Relaxed structures from a DFT study of a Ga vacancy near the interface of pseudomorphic Al0.25Ga0.75N on GaN(0001)

They can include metastable forms and reference structures, such as a clean host or a free molecule. Learned potentials proposed many of the starting structures, and made any amorphous part.

A periodic cell (Al20Ga139N160, charge +1), relaxed in r2SCAN:
319
Lattice="12.7344 0 0 0 11.0283 0 0 0 25.7721" pbc="T T T"
N 6.358 1.845 0.708
N 9.561 1.844 0.663
N 0.032 1.89 0.708
N 3.151 1.888 0.66
N 4.696 4.587 0.71
N 7.959 4.593 0.706
N 11.229 4.588 0.708
N 0.025 7.322 0.668
N 3.158 7.321 0.711
N 6.356 7.353 0.661
N 9.562 7.354 0.706
N 1.594 10.108 0.707
N 4.756 10.122 0.708
N 7.961 10.114 0.706
N 11.158 10.121 0.709
Ga 4.755 0.944 1.34
Ga 7.965 0.929 1.337
Ga 11.151 0.944 1.344
Ga 6.343 3.679 1.343
Ga 9.579 3.673 1.332
Ga 4.768 6.443 1.343
Ga 7.954 6.444 1.334
Ga 11.161 6.442 1.343
Ga 0.011 9.171 1.342
Ga 6.361 9.195 1.334
Ga 9.557 9.2 1.346
Ga 1.599 0.915 1.353
Ga 0.138 3.743 1.377
Ga 3.057 3.728 1.371
Ga 1.586 6.354 1.353
Ga 3.173 9.174 1.351
N 1.595 0.919 3.294
N 4.767 0.928 3.287
N 7.962 0.928 3.286
N 11.149 0.928 3.288
N 0.012 3.681 3.322
N 3.174 3.68 3.317
N 6.362 3.684 3.287
N 9.559 3.682 3.279
N 1.591 6.428 3.309
N 4.778 6.436 3.289
N 7.958 6.44 3.284
N 11.145 6.436 3.289
N 0.002 9.187 3.29
N 3.183 9.188 3.296
N 6.366 9.194 3.285
N 9.553 9.196 3.292
Ga 0.004 1.84 3.944
Ga 3.182 1.839 3.947
Ga 6.366 1.843 3.929
Ga 9.553 1.845 3.933
Ga 4.775 4.601 3.938
Ga 7.961 4.601 3.923
Ga 11.145 4.6 3.937
Ga -0.001 7.354 3.942
Ga 3.186 7.353 3.939
Ga 6.369 7.358 3.933
Ga 9.551 7.356 3.93
Ga 1.592 10.106 3.938
Ga 4.775 10.114 3.929
Ga 7.959 10.115 3.928
Ga 11.146 10.113 3.931
Ga 1.593 4.602 3.98
N 0.002 1.84 5.891
N 3.184 1.84 5.893
N 6.367 1.842 5.879
N 9.553 1.842 5.881
N 1.593 4.599 5.915
N 4.776 4.598 5.887
N 7.961 4.598 5.875
N 11.144 4.598 5.886
N 0.001 7.355 5.89
N 3.185 7.354 5.888
N 6.368 7.356 5.882
N 9.552 7.355 5.881
N 1.593 10.112 5.886
N 4.777 10.113 5.88
N 7.96 10.113 5.879
N 11.144 10.113 5.881
Ga 1.592 0.92 6.532
Ga 4.779 0.921 6.527
Ga 7.96 0.922 6.521
Ga 11.142 0.921 6.527
Ga 3.188 3.678 6.537
Ga 6.37 3.679 6.524
Ga 9.55 3.68 6.524
Ga 12.732 3.677 6.537
Ga 1.593 6.441 6.538
Ga 4.778 6.437 6.528
Ga 7.96 6.435 6.522
Ga 11.142 6.436 6.528
Ga -0.001 9.194 6.528
Ga 3.186 9.194 6.527
Ga 6.369 9.194 6.523
Ga 9.551 9.194 6.523
N 1.593 0.921 8.481
N 4.778 0.921 8.477
N 7.96 0.922 8.473
N 11.143 0.921 8.477
N -0.001 3.678 8.487
N 3.187 3.678 8.485
N 6.369 3.678 8.478
N 9.551 3.679 8.475
N 1.593 6.438 8.485
N 4.777 6.435 8.478
N 7.96 6.435 8.473
N 11.143 6.435 8.478
N 0 9.193 8.478
N 3.185 9.193 8.48
N 6.369 9.193 8.474
N 9.551 9.193 8.476
Ga 0 1.838 9.12
Ga 3.186 1.839 9.118
Ga 6.37 1.839 9.116
Ga 9.551 1.841 9.114
Ga 1.594 4.598 9.12
Ga 4.778 4.598 9.119
Ga 7.961 4.599 9.117
Ga 11.14 4.598 9.12
Ga -0.001 7.355 9.117
Ga 3.187 7.354 9.12
Ga 6.37 7.355 9.114
Ga 9.55 7.354 9.116
Ga 1.592 10.111 9.118
Ga 4.779 10.112 9.117
Ga 7.959 10.113 9.115
Ga 11.143 10.112 9.117
N 0 1.836 11.074
N 3.186 1.839 11.068
N 6.37 1.837 11.071
N 9.551 1.84 11.066
N 1.595 4.598 11.074
N 4.776 4.598 11.073
N 7.963 4.599 11.071
N 11.14 4.598 11.073
N 0 7.354 11.068
N 3.186 7.351 11.073
N 6.37 7.354 11.065
N 9.551 7.352 11.07
N 1.591 10.112 11.072
N 4.78 10.112 11.071
N 7.958 10.113 11.07
N 11.145 10.112 11.071
Ga 1.595 0.921 11.709
Ga 4.777 0.921 11.71
Ga 7.962 0.921 11.711
Ga 11.14 0.921 11.71
Ga 0 3.678 11.699
Ga 3.186 3.676 11.71
Ga 6.37 3.677 11.7
Ga 9.55 3.676 11.711
Ga 1.591 6.436 11.709
Ga 4.78 6.436 11.709
Ga 7.959 6.435 11.711
Ga 11.143 6.436 11.709
Ga 0 9.191 11.709
Ga 3.186 9.193 11.697
Ga 6.37 9.19 11.71
Ga 9.551 9.191 11.699
N 0 3.677 13.647
N 6.37 3.677 13.648
N 3.186 9.192 13.644
N 9.55 9.19 13.647
N 1.624 0.938 13.669
N 4.748 0.938 13.67
N 7.991 0.938 13.672
N 11.111 0.938 13.67
N 3.186 3.641 13.67
N 9.55 3.641 13.671
N 1.562 6.453 13.67
N 4.81 6.452 13.669
N 7.929 6.451 13.672
N 11.172 6.452 13.669
N -0.001 9.156 13.668
N 6.37 9.155 13.67
Ga 0 1.838 14.28
Al 3.186 1.837 14.268
Ga 6.37 1.84 14.286
Al 9.551 1.84 14.274
Ga 1.593 4.596 14.279
Ga 4.779 4.596 14.282
Ga 7.96 4.596 14.288
Ga 11.142 4.596 14.282
Ga 3.188 7.354 14.278
Al 6.37 7.353 14.273
Ga 9.551 7.353 14.286
Al 12.733 7.354 14.267
Ga 1.593 10.109 14.279
Ga 4.778 10.11 14.282
Ga 7.96 10.11 14.286
Ga 11.142 10.11 14.283
N 3.187 1.835 16.164
N 9.55 1.841 16.172
N 0 1.871 16.239
N 6.37 1.876 16.246
N 1.562 4.577 16.24
N 4.811 4.577 16.241
N 7.93 4.577 16.249
N 11.172 4.577 16.241
N 3.191 7.39 16.235
N 6.371 7.352 16.171
N 9.551 7.388 16.246
N 12.73 7.354 16.161
N 1.624 10.089 16.237
N 4.749 10.092 16.241
N 7.991 10.092 16.246
N 11.11 10.092 16.241
Ga 1.599 0.918 16.831
Ga 4.774 0.921 16.839
Ga 7.966 0.923 16.846
Ga 11.135 0.921 16.84
Ga 3.189 3.667 16.828
Al 6.369 3.677 16.844
Ga 9.552 3.671 16.848
Al 12.732 3.674 16.827
Ga 1.587 6.446 16.821
Ga 4.784 6.436 16.841
Ga 7.954 6.436 16.849
Ga 11.148 6.435 16.842
Ga -0.001 9.185 16.836
Al 3.187 9.191 16.833
Ga 6.369 9.183 16.845
Al 9.551 9.19 16.842
N 6.367 3.678 18.745
N 12.732 3.672 18.724
N 3.188 9.193 18.726
N 9.551 9.188 18.738
N 1.625 0.93 18.793
N 4.747 0.937 18.802
N 7.993 0.939 18.809
N 11.107 0.937 18.803
N 3.187 3.633 18.791
N 9.554 3.641 18.817
N 4.811 6.447 18.805
N 7.927 6.45 18.813
N 11.175 6.446 18.806
N 1.56 6.469 18.774
N 6.368 9.15 18.808
N 12.732 9.154 18.795
Ga 1.589 4.613 19.336
Ga 0.003 1.836 19.38
Al 3.183 1.829 19.381
Ga 6.368 1.844 19.407
Al 9.552 1.838 19.406
Ga 4.777 4.59 19.4
Ga 7.954 4.591 19.416
Ga 11.155 4.589 19.405
Al 0.001 7.355 19.392
Ga 3.185 7.362 19.393
Al 6.367 7.351 19.407
Ga 9.553 7.357 19.407
Ga 1.598 10.097 19.394
Ga 4.771 10.105 19.403
Ga 7.965 10.105 19.406
Ga 11.138 10.104 19.402
N 3.173 1.828 21.28
N 9.555 1.841 21.302
N 1.562 4.614 21.278
N 6.364 7.348 21.302
N 3.19 7.394 21.345
N 12.732 7.354 21.276
N 0.013 1.868 21.352
N 6.364 1.88 21.373
N 4.777 4.563 21.389
N 7.925 4.57 21.388
N 11.211 4.559 21.397
N 9.557 7.385 21.372
N 1.625 10.076 21.358
N 4.741 10.097 21.368
N 7.993 10.092 21.37
N 11.113 10.095 21.368
Ga 1.597 0.895 21.946
Al 0.077 3.671 21.874
Ga 3.115 3.667 21.866
Ga 4.764 0.927 21.958
Ga 7.965 0.926 21.968
Ga 11.143 0.926 21.952
Al 6.35 3.676 21.978
Ga 9.566 3.67 21.973
Ga 1.588 6.448 21.975
Ga 4.768 6.441 21.96
Ga 7.954 6.44 21.97
Ga 11.165 6.439 21.96
Ga -0.001 9.171 21.966
Al 3.186 9.182 21.966
Ga 6.365 9.186 21.966
Al 9.554 9.192 21.967
N 0.401 3.706 23.814
N 1.622 0.886 23.912
N 4.706 0.987 23.925
N 7.996 0.963 23.93
N 11.136 0.978 23.922
N 2.79 3.665 23.876
N 6.303 3.695 23.88
N 9.616 3.657 23.939
N 11.198 6.448 23.92
N 1.557 6.518 23.876
N 4.793 6.451 23.921
N 7.924 6.462 23.929
N 12.721 9.145 23.928
N 3.195 9.187 23.863
N 6.36 9.165 23.927
N 9.556 9.201 23.865
N 1.578 4.153 24.39
Ga 6.356 1.853 24.535
Al 9.564 1.854 24.543
Ga 7.956 4.607 24.53
Al 0.032 7.33 24.534
Ga 3.145 7.329 24.522
Al 6.358 7.36 24.537
Ga 9.559 7.359 24.528
Ga 1.596 10.056 24.528
Ga 4.759 10.117 24.529
Ga 7.962 10.117 24.529
Ga 11.146 10.109 24.532
Ga 0.046 1.764 24.558
Al 3.123 1.792 24.554
Ga 4.709 4.637 24.554
Ga 11.225 4.631 24.551

A periodic cell (Al20Ga139N160, charge +3), relaxed in r2SCAN:
319
Lattice="12.7344 0 0 0 11.0283 0 0 0 25.7721" pbc="T T T"
N 1.766 4.157 0.252
N -0.001 7.355 0.65
N 0.013 1.788 0.706
N 3.235 1.762 0.686
N 6.394 1.837 0.715
N 9.569 1.838 0.661
N 4.848 4.6 0.739
N 7.996 4.593 0.699
N 11.177 4.599 0.672
N 3.222 7.348 0.695
N 6.387 7.346 0.663
N 9.568 7.35 0.698
N 1.609 10.088 0.701
N 4.81 10.091 0.703
N 7.976 10.106 0.705
N 11.138 10.109 0.699
Ga 3.354 3.581 1.343
Ga 12.732 3.63 1.258
Ga 7.969 6.436 1.348
Ga 12.726 9.219 1.347
Ga 1.645 0.88 1.379
Ga 4.836 0.879 1.369
Ga 7.98 0.91 1.352
Ga 11.112 0.9 1.371
Ga 9.553 3.648 1.361
Ga 6.429 3.663 1.377
Ga 4.817 6.442 1.367
Ga 11.159 6.463 1.363
Ga 1.607 6.722 1.396
Ga 3.229 9.21 1.357
Ga 6.396 9.171 1.35
Ga 9.55 9.186 1.363
N 0.047 3.683 3.192
N 1.615 0.91 3.299
N 4.802 0.912 3.304
N 7.985 0.917 3.294
N 11.161 0.92 3.296
N 3.206 3.668 3.254
N 6.398 3.67 3.309
N 9.582 3.672 3.287
N 1.609 6.429 3.263
N 4.8 6.433 3.301
N 7.978 6.429 3.29
N 11.162 6.43 3.286
N 0.016 9.184 3.286
N 3.202 9.185 3.295
N 6.388 9.184 3.295
N 9.57 9.187 3.3
Ga 0.024 1.839 3.926
Ga 1.621 4.583 3.916
Ga 4.807 4.595 3.946
Ga 11.175 4.591 3.923
Ga 3.211 1.826 3.951
Ga 6.395 1.831 3.958
Ga 9.566 1.834 3.958
Ga 7.986 4.598 3.954
Ga 0 7.355 3.958
Ga 3.225 7.354 3.958
Ga 6.394 7.352 3.956
Ga 9.561 7.351 3.951
Ga 1.61 10.098 3.955
Ga 4.802 10.102 3.956
Ga 7.976 10.107 3.951
Ga 11.157 10.105 3.954
N 0.017 1.846 5.865
N 3.2 1.839 5.883
N 6.385 1.835 5.895
N 9.568 1.838 5.891
N 1.609 4.594 5.853
N 4.79 4.591 5.882
N 7.98 4.594 5.891
N 11.169 4.59 5.863
N 0.018 7.35 5.885
N 3.196 7.349 5.887
N 6.384 7.35 5.894
N 9.569 7.35 5.888
N 1.606 10.107 5.89
N 4.79 10.105 5.893
N 7.975 10.108 5.891
N 11.16 10.109 5.89
Ga 1.605 0.921 6.532
Ga 4.792 0.917 6.541
Ga 7.976 0.916 6.544
Ga 11.161 0.922 6.534
Ga 0.02 3.677 6.532
Ga 3.199 3.676 6.533
Ga 6.385 3.674 6.54
Ga 9.572 3.676 6.535
Ga 1.607 6.427 6.535
Ga 4.793 6.429 6.539
Ga 7.976 6.432 6.543
Ga 11.157 6.427 6.534
Ga 0.015 9.191 6.543
Ga 3.198 9.19 6.544
Ga 6.384 9.189 6.543
Ga 9.566 9.189 6.542
N 1.6 0.921 8.476
N 4.784 0.92 8.483
N 7.971 0.92 8.486
N 11.156 0.922 8.478
N 0.013 3.678 8.476
N 3.191 3.678 8.476
N 6.377 3.678 8.485
N 9.565 3.678 8.479
N 1.601 6.43 8.476
N 4.784 6.433 8.481
N 7.97 6.434 8.485
N 11.154 6.43 8.477
N 0.01 9.189 8.484
N 3.192 9.19 8.486
N 6.377 9.191 8.485
N 9.562 9.19 8.486
Ga 0.011 1.839 9.127
Ga 3.192 1.84 9.124
Ga 6.377 1.838 9.127
Ga 9.563 1.84 9.125
Ga 1.603 4.596 9.129
Ga 4.783 4.596 9.126
Ga 7.972 4.596 9.127
Ga 11.153 4.596 9.128
Ga 3.192 7.35 9.127
Ga 0.01 7.35 9.125
Ga 6.377 7.353 9.125
Ga 9.562 7.351 9.127
Ga 1.6 10.112 9.127
Ga 4.786 10.111 9.128
Ga 7.968 10.111 9.129
Ga 11.153 10.113 9.127
N 0.004 1.84 11.078
N 3.186 1.842 11.073
N 6.371 1.838 11.076
N 9.557 1.842 11.075
N 1.597 4.598 11.079
N 4.775 4.598 11.077
N 7.967 4.597 11.078
N 11.147 4.598 11.079
N 0.004 7.353 11.073
N 3.185 7.351 11.077
N 6.371 7.354 11.071
N 9.557 7.351 11.078
N 1.593 10.116 11.077
N 4.781 10.113 11.077
N 7.96 10.113 11.078
N 11.149 10.116 11.078
Ga 1.595 0.924 11.719
Ga 4.777 0.923 11.715
Ga 7.963 0.923 11.715
Ga 11.146 0.924 11.719
Ga 0.004 3.679 11.711
Ga 3.185 3.677 11.719
Ga 6.37 3.678 11.703
Ga 9.555 3.678 11.719
Ga 1.594 6.435 11.719
Ga 4.78 6.436 11.714
Ga 7.96 6.436 11.714
Ga 11.148 6.435 11.719
Ga 0.004 9.191 11.712
Ga 3.187 9.193 11.703
Ga 6.37 9.191 11.715
Ga 9.554 9.193 11.702
N 9.548 9.195 13.65
N 1.617 0.944 13.683
N 4.742 0.942 13.675
N 7.986 0.942 13.676
N 11.113 0.944 13.684
N 3.178 3.646 13.683
N 9.55 3.647 13.684
N 6.363 3.68 13.651
N 12.732 3.68 13.664
N 1.559 6.451 13.682
N 4.804 6.455 13.673
N 7.923 6.455 13.674
N 11.17 6.451 13.682
N 3.182 9.195 13.651
N 6.364 9.159 13.675
N 12.732 9.159 13.672
Al 3.183 1.842 14.273
Ga 6.363 1.843 14.286
Al 9.545 1.842 14.271
Ga 12.733 1.846 14.299
Ga 1.586 4.597 14.298
Ga 4.774 4.601 14.283
Ga 7.951 4.601 14.283
Ga 11.142 4.597 14.297
Ga 3.185 7.357 14.281
Al 6.362 7.357 14.273
Ga 9.544 7.357 14.28
Al 12.732 7.358 14.269
Ga 1.59 10.112 14.281
Ga 4.773 10.115 14.284
Ga 7.954 10.114 14.282
Ga 11.139 10.111 14.279
N 3.179 1.843 16.174
N 9.538 1.842 16.172
N 4.797 4.584 16.246
N 7.912 4.584 16.248
N 3.182 7.395 16.244
N 6.356 7.357 16.173
N 9.537 7.395 16.243
N 12.726 7.363 16.167
N 1.617 10.096 16.245
N 4.738 10.1 16.248
N 7.979 10.098 16.245
N 11.102 10.095 16.243
N 6.356 1.882 16.251
N 12.728 1.885 16.281
N 1.547 4.58 16.277
N 11.169 4.579 16.278
Ga 1.603 0.921 16.833
Ga 4.763 0.927 16.845
Ga 7.949 0.926 16.836
Ga 11.118 0.921 16.825
Ga 3.185 3.671 16.832
Al 6.352 3.683 16.841
Ga 9.526 3.672 16.826
Ga 4.774 6.439 16.843
Ga 7.94 6.443 16.837
Ga 1.582 6.457 16.824
Ga 11.136 6.457 16.822
Al 3.18 9.196 16.833
Ga 6.357 9.188 16.838
Al 9.537 9.197 16.83
Ga 12.727 9.194 16.832
Al 12.726 3.684 16.876
N 6.34 3.684 18.749
N 3.179 9.198 18.732
N 9.531 9.201 18.731
N 1.632 0.934 18.811
N 4.726 0.949 18.818
N 7.973 0.946 18.804
N 11.083 0.934 18.799
N 3.182 3.64 18.805
N 9.511 3.641 18.8
N 4.795 6.448 18.814
N 1.551 6.483 18.789
N 7.908 6.458 18.806
N 11.155 6.481 18.792
N 6.352 9.157 18.805
N 12.723 9.165 18.799
N 12.719 3.686 18.857
Ga 12.723 1.772 19.337
Ga 11.059 4.643 19.33
Ga 1.643 4.653 19.347
Al 9.526 1.84 19.39
Al 3.178 1.851 19.415
Ga 6.353 1.851 19.401
Ga 4.763 4.597 19.422
Ga 7.916 4.604 19.398
Ga 3.183 7.375 19.403
Al 6.349 7.359 19.4
Ga 9.521 7.378 19.389
Al 12.723 7.369 19.39
Ga 1.595 10.094 19.395
Ga 4.761 10.114 19.397
Ga 7.944 10.115 19.392
Ga 11.119 10.098 19.39
N 9.536 1.848 21.293
N 3.162 1.871 21.336
N 1.548 4.617 21.349
N 6.346 7.355 21.299
N 12.711 7.363 21.277
N 6.353 1.887 21.371
N 12.725 1.861 21.362
Al 12.714 3.694 21.353
N 4.744 4.567 21.423
N 7.889 4.582 21.373
N 11.125 4.6 21.352
N 3.175 7.398 21.355
N 9.527 7.401 21.36
N 1.614 10.09 21.366
N 4.731 10.105 21.364
N 7.975 10.102 21.36
N 11.095 10.1 21.361
Ga 1.597 0.909 21.942
Ga 11.111 0.924 21.932
Ga 9.511 3.673 21.93
Ga 11.134 6.47 21.925
Al 9.53 9.203 21.944
Ga 4.765 0.929 21.957
Ga 7.945 0.927 21.956
Ga 3.096 3.695 22.003
Al 6.327 3.679 21.971
Ga 4.756 6.448 21.967
Ga 7.93 6.448 21.953
Ga 1.566 6.475 22.019
Al 3.182 9.189 21.96
Ga 6.353 9.19 21.953
Ga 12.72 9.185 21.954
N 9.531 9.212 23.846
N 1.644 0.907 23.916
N 4.748 0.955 23.923
N 7.997 0.957 23.922
N 11.104 0.964 23.907
N 9.533 3.643 23.906
N 6.313 3.677 23.875
N 4.803 6.453 23.934
N 7.913 6.459 23.922
N 11.161 6.488 23.898
N 1.546 6.575 23.891
N 3.216 9.202 23.858
N 6.371 9.157 23.918
N 12.703 9.174 23.924
N 3.021 3.661 24.127
Ga 6.371 1.844 24.54
Al 9.541 1.845 24.545
Ga 7.887 4.611 24.527
Al 0.033 7.348 24.504
Ga 3.146 7.332 24.49
Al 6.356 7.365 24.537
Ga 9.506 7.407 24.523
Ga 1.615 10.021 24.517
Ga 4.787 10.102 24.523
Ga 7.947 10.125 24.527
Ga 11.11 10.077 24.523
Ga 0.02 1.5 24.62
Al 3.199 1.738 24.587
Ga 4.779 4.643 24.588
Ga 10.845 4.793 24.601
N 1.783 3.966 24.765

A periodic cell (Al20Ga139N160, charge +1), relaxed in r2SCAN:
319
Lattice="12.7344 0 0 0 11.0283 0 0 0 25.7721" pbc="T T T"
N 1.839 4.441 0.373
N 11.206 4.58 0.643
N 0.022 7.33 0.643
N 0.025 1.845 0.658
N 3.223 1.792 0.7
N 6.393 1.834 0.722
N 9.569 1.831 0.652
N 8.01 4.593 0.706
N 3.228 7.345 0.698
N 9.581 7.344 0.698
N 6.4 7.352 0.667
N 1.607 10.102 0.699
N 4.801 10.095 0.711
N 7.984 10.101 0.707
N 11.161 10.102 0.703
N 4.875 4.605 0.757
Ga 1.605 0.908 1.332
Ga 7.992 0.91 1.339
Ga 11.154 0.916 1.315
Ga 0.009 3.648 1.284
Ga 3.346 3.608 1.347
Ga 9.597 3.66 1.312
Ga 7.986 6.434 1.336
Ga 11.17 6.418 1.304
Ga 1.624 6.497 1.271
Ga 0.015 9.18 1.324
Ga 3.205 9.197 1.342
Ga 6.397 9.179 1.341
Ga 9.572 9.18 1.342
Ga 4.819 0.889 1.36
Ga 6.449 3.663 1.373
Ga 4.827 6.45 1.36
N 0.06 3.68 3.224
N 1.622 6.398 3.214
N 1.615 0.91 3.279
N 4.804 0.908 3.304
N 7.99 0.912 3.29
N 11.173 0.917 3.27
N 3.223 3.664 3.271
N 6.41 3.665 3.313
N 9.594 3.667 3.268
N 4.809 6.431 3.301
N 7.986 6.427 3.288
N 11.171 6.419 3.26
N 0.026 9.172 3.275
N 3.204 9.181 3.289
N 6.393 9.181 3.293
N 9.577 9.182 3.291
Ga 0.029 1.833 3.911
Ga 3.209 1.82 3.933
Ga 6.4 1.825 3.944
Ga 9.581 1.832 3.925
Ga 1.635 4.583 3.916
Ga 4.819 4.591 3.937
Ga 8.004 4.59 3.933
Ga 11.181 4.589 3.906
Ga 0.024 7.333 3.904
Ga 3.21 7.34 3.916
Ga 6.402 7.349 3.943
Ga 9.581 7.343 3.923
Ga 1.611 10.098 3.926
Ga 4.801 10.095 3.939
Ga 7.986 10.102 3.933
Ga 11.169 10.102 3.92
N 0.021 1.839 5.862
N 3.203 1.832 5.879
N 6.389 1.829 5.891
N 9.574 1.832 5.876
N 1.617 4.588 5.861
N 4.798 4.587 5.882
N 7.988 4.589 5.882
N 11.173 4.585 5.858
N 0.027 7.34 5.856
N 3.198 7.342 5.867
N 6.39 7.346 5.89
N 9.576 7.344 5.875
N 1.61 10.104 5.875
N 4.794 10.099 5.887
N 7.98 10.102 5.884
N 11.165 10.104 5.872
Ga 1.608 0.914 6.518
Ga 4.795 0.911 6.527
Ga 7.982 0.912 6.526
Ga 11.165 0.914 6.516
Ga 0.024 3.671 6.518
Ga 3.206 3.669 6.523
Ga 6.393 3.67 6.526
Ga 9.579 3.67 6.519
Ga 1.611 6.425 6.519
Ga 4.793 6.428 6.521
Ga 7.984 6.427 6.525
Ga 11.167 6.424 6.511
Ga 0.019 9.18 6.513
Ga 3.199 9.181 6.521
Ga 6.388 9.185 6.529
Ga 9.573 9.184 6.52
N 1.602 0.915 8.469
N 4.786 0.915 8.477
N 7.973 0.915 8.477
N 11.157 0.915 8.468
N 0.014 3.672 8.47
N 3.195 3.672 8.472
N 6.38 3.673 8.479
N 9.567 3.673 8.47
N 1.604 6.427 8.468
N 4.785 6.429 8.472
N 7.973 6.429 8.476
N 11.157 6.427 8.464
N 0.012 9.183 8.466
N 3.194 9.184 8.474
N 6.379 9.187 8.479
N 9.564 9.186 8.475
Ga 0.012 1.833 9.115
Ga 3.193 1.834 9.114
Ga 6.379 1.833 9.118
Ga 9.565 1.834 9.113
Ga 1.605 4.591 9.117
Ga 4.786 4.592 9.117
Ga 7.974 4.591 9.116
Ga 11.155 4.592 9.114
Ga 0.011 7.347 9.111
Ga 3.194 7.346 9.117
Ga 6.378 7.348 9.115
Ga 9.565 7.346 9.114
Ga 1.6 10.105 9.113
Ga 4.786 10.105 9.118
Ga 7.97 10.106 9.118
Ga 11.156 10.106 9.112
N 0.003 1.834 11.069
N 3.185 1.837 11.066
N 6.369 1.834 11.072
N 9.555 1.837 11.065
N 1.597 4.595 11.07
N 4.775 4.595 11.071
N 7.965 4.594 11.071
N 11.144 4.595 11.069
N 3.186 7.348 11.071
N 6.369 7.35 11.066
N 9.555 7.347 11.069
N 0.004 7.35 11.063
N 1.592 10.109 11.068
N 4.779 10.109 11.072
N 7.96 10.109 11.072
N 11.149 10.109 11.068
Ga 1.595 0.918 11.712
Ga 4.775 0.919 11.714
Ga 7.962 0.919 11.712
Ga 11.144 0.918 11.711
Ga 0.002 3.674 11.702
Ga 3.185 3.673 11.714
Ga 6.368 3.675 11.702
Ga 9.553 3.673 11.712
Ga 1.592 6.432 11.713
Ga 4.778 6.432 11.714
Ga 7.959 6.432 11.711
Ga 11.147 6.432 11.711
Ga 0.002 9.187 11.71
Ga 3.185 9.189 11.703
Ga 6.368 9.187 11.713
Ga 9.553 9.188 11.699
N 9.544 9.191 13.646
N 1.617 0.939 13.674
N 4.736 0.939 13.675
N 7.981 0.939 13.673
N 11.106 0.938 13.672
N 3.176 3.641 13.675
N 9.543 3.642 13.673
N 6.358 3.677 13.651
N 12.728 3.676 13.65
N 1.555 6.451 13.674
N 4.798 6.451 13.675
N 7.92 6.451 13.672
N 11.168 6.451 13.672
N 3.177 9.191 13.651
N 6.359 9.155 13.674
N 12.729 9.155 13.671
Al 3.175 1.841 14.281
Ga 6.357 1.84 14.293
Al 9.542 1.839 14.275
Ga 12.728 1.839 14.291
Ga 1.584 4.596 14.292
Ga 4.766 4.596 14.293
Ga 7.948 4.596 14.29
Ga 11.135 4.595 14.288
Ga 3.177 7.353 14.293
Al 6.358 7.353 14.278
Ga 9.543 7.353 14.286
Al 12.728 7.353 14.276
Ga 1.585 10.111 14.29
Ga 4.767 10.112 14.292
Ga 7.951 10.11 14.287
Ga 11.135 10.109 14.286
N 3.167 1.846 16.181
N 9.534 1.84 16.171
N 11.157 4.579 16.249
N 6.349 7.354 16.175
N 9.535 7.39 16.244
N 12.723 7.354 16.173
N 7.973 10.094 16.245
N 11.097 10.093 16.245
N 6.348 1.879 16.254
N 12.721 1.877 16.253
N 1.544 4.58 16.253
N 4.785 4.58 16.254
N 7.906 4.579 16.25
N 3.169 7.391 16.254
N 1.609 10.098 16.25
N 4.729 10.099 16.253
Ga 7.945 0.925 16.847
Ga 11.12 0.924 16.845
Ga 9.53 3.672 16.845
Al 12.718 3.68 16.848
Ga 7.936 6.44 16.848
Ga 11.133 6.441 16.844
Al 3.168 9.195 16.849
Ga 6.35 9.187 16.85
Al 9.534 9.193 16.841
Ga 12.721 9.187 16.847
Ga 1.585 0.928 16.858
Ga 4.749 0.929 16.86
Ga 3.163 3.675 16.863
Al 6.343 3.681 16.855
Ga 1.572 6.438 16.855
Ga 4.765 6.437 16.858
N 12.708 3.682 18.75
N 3.163 9.197 18.743
N 9.529 9.194 18.734
N 1.606 0.95 18.827
N 7.962 0.942 18.807
N 11.085 0.942 18.807
N 4.708 0.953 18.827
N 9.518 3.642 18.807
N 3.146 3.652 18.834
N 6.327 3.686 18.756
N 4.786 6.45 18.823
N 1.539 6.453 18.819
N 7.903 6.457 18.809
N 11.155 6.456 18.805
N 6.343 9.158 18.811
N 12.717 9.158 18.806
Al 9.522 1.84 19.402
Ga 12.706 1.846 19.403
Al 3.156 1.86 19.441
Ga 6.342 1.851 19.417
Ga 1.55 4.603 19.432
Ga 4.74 4.596 19.441
Ga 7.92 4.599 19.41
Ga 11.112 4.598 19.393
Ga 3.164 7.367 19.419
Al 6.344 7.358 19.412
Ga 9.529 7.363 19.404
Al 12.714 7.358 19.409
Ga 1.577 10.111 19.414
Ga 4.747 10.116 19.414
Ga 7.943 10.109 19.407
Ga 11.116 10.106 19.403
N 9.516 1.838 21.29
N 6.344 7.358 21.304
N 12.71 7.359 21.291
N 3.146 1.889 21.357
N 6.338 1.888 21.38
N 12.696 1.877 21.38
N 1.479 4.584 21.432
N 4.732 4.575 21.436
N 7.876 4.582 21.372
N 11.123 4.577 21.365
N 3.167 7.404 21.37
N 9.529 7.389 21.365
N 1.602 10.106 21.377
N 4.721 10.113 21.375
N 7.972 10.093 21.368
N 11.086 10.089 21.361
Al 12.654 3.668 21.936
Ga 1.567 0.93 21.981
Ga 4.742 0.943 21.98
Ga 7.935 0.923 21.968
Ga 11.09 0.912 21.962
Ga 3.08 3.717 22.044
Al 6.322 3.683 21.988
Ga 9.495 3.663 21.962
Ga 7.931 6.443 21.968
Ga 11.132 6.445 21.96
Ga 1.56 6.464 22.023
Ga 4.756 6.457 21.983
Al 3.164 9.205 21.977
Ga 6.346 9.194 21.968
Al 9.531 9.187 21.967
Ga 12.711 9.184 21.969
N 7.966 0.935 23.927
N 11.07 0.932 23.914
N 1.575 1.003 23.937
N 4.708 0.992 23.941
N 9.518 3.622 23.913
N 6.33 3.687 23.885
N 11.199 6.395 23.912
N 4.815 6.474 23.942
N 7.922 6.456 23.927
N 1.58 6.594 23.904
N 3.185 9.248 23.869
N 6.357 9.166 23.927
N 9.548 9.171 23.862
N 12.709 9.162 23.925
N 3.026 3.76 24.204
Ga 11.223 4.482 24.437
Al 9.524 1.83 24.526
Ga 6.358 1.851 24.545
Ga 12.653 1.963 24.457
Ga 7.958 4.602 24.528
Al 0.017 7.333 24.508
Ga 9.57 7.327 24.517
Ga 3.175 7.383 24.506
Al 6.378 7.372 24.541
Ga 1.565 10.122 24.517
Ga 4.77 10.13 24.53
Ga 7.964 10.1 24.526
Ga 11.128 10.107 24.521
Al 3.144 1.802 24.605
Ga 4.823 4.662 24.608
N 1.853 4.308 24.801
